DFT results

GGA-PBEsol gives AuScGe (F-43m) a hole effective mass m_h* harmonically averaged over directions of 0.240 mₑ.

DFT-LDA predicts that GaScPAs (R3m) has a hole effective mass m_h* harmonically averaged over directions of 0.283 mₑ, an elastic tensor component C11 of 100.8 GPa, an elastic tensor component C12 of 51.38 GPa, an elastic tensor component C13 of 52.52 GPa and an elastic tensor component C33 of 127.6 GPa.

LDA (VWN) predicts that Mg2BaSb2 (P-3m1) (at 4.5 GPa) has a hole effective mass m_h* harmonically averaged over directions of 0.230 mₑ.

r2SCAN meta-GGA predicts that rock salt MgSe (Fm-3m) has a hole effective mass m_h* harmonically averaged over directions of 0.405 mₑ.